First-principles data

Compound, System, Functional, Remark, Mean ¹H A_iso over 29 sites [MHz], ¹H hyperfine Fermi contact term (minimum over 29 sites) [MHz], Highest isotropic hyperfine constant a_iso of ¹H across 29 sites [MHz], 1σ width of the distribution of ¹H isotropic hyperfine couplings over 29 sites [MHz], Isotropic ¹H hyperfine constant averaged over the 4 sites coordinated by 1 Ga [MHz], Isotropic ¹H hyperfine constant averaged over the 3 sites coordinated by 2 Ga [MHz]
amorphous InGaZnO₄ with a low mass density of 5.24 g cm⁻³, H that isn't a hydroxyl's at an O vacancy holding one H (charge 0; with one electron trapped on metals), HSE06 on r2SCAN geometries, not checked against measurements; a learned potential made the glass; such forms are almost never the stable ones; some sites may ionize in a larger cell; some sites aren't minima in HSE06; some sites have a separate and much higher structure than the next lower charge's, 53, 4.0, 335, 66, 28, 54